First-principles data

MgMn2(PO4)2 (space group P21/c)
functional: r2SCAN+U
bulk modulus B0: 89 GPa